Simulation summary

In2BiLaO6 (P-3m1, #164) (ε_biax = -0.8% in the (0001) plane) was studied in PBEsol0, where its calculated band gap equals 3.12 eV.

Fe9MnPtPd (Pm) was studied in LDA (VWN), where its calculated band gap equals 0.00 eV.

Within DFT-r2SCAN, VHf2CN2 (Imm2, #44) (ε_biax = -1.5% in the (010) plane) (remark: not the ground state; doubtful) is found to have a calculated band gap of 0.00 eV.

In2CuLiS4 (I-4, #82) was studied in PBE0+D4, where its calculated band gap equals 2.52 eV.